DFT results

r2SCAN meta-GGA predicts that tetragonal CaIn$_{15}$Sn$_{4}$ (P4/mmm, no. 123) has a reflectivity at 450 nm of 86 %, a reflectivity at 550 nm of 87 %, a reflectivity at 633 nm of 87 % and a reflectivity at 650 nm of 86 %.